{"formula": "orthorhombic SrHgSb2O7", "sg": "Imma", "case": "gap: G0W0, wavelength: 589, thickness: 500", "xc": "r²SCAN with independent particles and G0W0's gap, at long wavelengths", "zero-frequency IPA refractive index n(0)": 1.94, "long-wavelength birefringence in the independent-particle approximation": 0.053}
{"formula": "wolframite-type iron(II) tungstate", "case": "gap: HSE06, wavelength: 589, thickness: 500", "experiment": "refractive index 2.305 (ferberite, single listed value for biaxial crystal)", "xc": "r²SCAN+U with independent particles and HSE06's gap, at long wavelengths", "zero-frequency IPA refractive index n(0)": 2.31, "long-wavelength birefringence in the independent-particle approximation": 0.162}
{"formula": "Sr2Bi3RuO12", "sg": "C2", "case": "gap: HSE06, wavelength: 589, thickness: 500", "xc": "r²SCAN with independent particles and HSE06's gap, at long wavelengths", "zero-frequency IPA refractive index n(0)": 2.18, "long-wavelength birefringence in the independent-particle approximation": 0.277}
{"formula": "trigonal caesium antimony bromide", "sg": "P-3m1", "case": "gap: G0W0, wavelength: 589, thickness: 500", "xc": "r²SCAN+rVV10 with independent particles and G0W0's gap, at long wavelengths", "zero-frequency IPA refractive index n(0)": 2.07, "long-wavelength birefringence in the independent-particle approximation": 0.007}